Computed values

With PBEsol on rescaled r2SCAN geometries, we obtain for the boron interstitial (B_i) in hexagonal Hf in P6_3/mmc, hexagonal (most stable site, B next to 6 Hf, B taken from α-rhombohedral B) (remark: the same calculation in r2SCAN missed its lab check on heats of solution) a dissolution energy neglecting zero-point vibrations of -0.41 eV.
Calculations on β-Ga2O3 (C2/m) with V on 8.33% of the Ga sites (3.2×10²¹ cm⁻³) (periodic array of neutral dopants, site beside 6 O, at the undoped r2SCAN lattice, no spin-orbit coupling) with TASK on r2SCAN geometries (remark: not checked against measurements) yield a majority-channel V d-level centroid in the conduction band, E − E_VBM of 5.74 eV, an E_d,min − E_V for the majority-spin V d level in the conduction band of 5.36 eV, a majority-spin V d band top in the conduction band, referenced to the valence band maximum of 5.98 eV, a filling of the majority-spin V d level in the conduction band of 0.0 % and a V contribution to the V d level in the conduction band, majority-spin channel of 71 %.